DFT results

* CdY2Cu2 (space group P4/mbm), on the lattice of MgY2Cu2: r²SCAN mean distance to the nearest neighbour 2.789 Å, mean distance from the Cd site to its 14 nearest neighbours 3.327 Å
* C1 Se2 (space group #136), under 1 GPa: HSE06+D3 (remark: without LO-TO splitting) highest zone-center phonon 1311 cm⁻¹
* β-acetonitrile (C2H3N) (space group Cmc21), at 3 GPa: PBEsol+D3(BJ) electron effective mass 0.90 electron masses
* Co1 Fe3 Si4 (space group #146), ε_biax = +2.4% in the (0001) plane: HSE06 calculated band gap 0.0 eV
* CuAlSe2 (space group Pmm2): r²SCAN density 4.785 g/cm³, mean distance to the nearest neighbour 2.408 Å; vs observed: CuAlSe2 (chalcopyrite, I-42d): density = 4.69 g/cm³ (298 K)
* Ti6PtIn (space group Pm-3), at 6 GPa: HSE06 density of states within about 0.2 eV of the Fermi level 0.600 states/eV per atom
* C1 Ge5 Si10 (space group #156), ε_biax = +2% in the (0001) plane: GFN1-xTB (tight binding) volume 22 Å³ per atom
* Cd1 Cs2 Mg1 P2 (space group #115): PET-OMat-S (machine-learned potential) (remark: without LO-TO splitting) highest zone-center phonon 281 cm⁻¹
* C2 N4 O4 Te3 (space group #15), +2.4% [010] uniaxial strain: rVV10 volume 18 Å³ per atom
* VFeGa (space group I4mm): r²SCAN elastic Debye temperature 498.0 K
* Pt1 Se6 Sn2 (space group #164), in the unit cell of Sn2PtS6: rev-vdW-DF2 shear modulus (Hill average) 28.56 GPa, Young's modulus (Hill average) 76.32 GPa, elastic constant C11 164.8 GPa, elastic constant C12 69.11 GPa, elastic constant C13 53.86 GPa, elastic constant C33 76.57 GPa
* Ta4Co3Ir3Al6 (space group Fmm2), Fmm2 order with 75% unlike pairs: r²SCAN density of states within about 0.4 eV of the Fermi level 0.608 states/eV per atom, spin polarisation near the Fermi level -8.67 %, largest spin moment on one atom 1.746 μB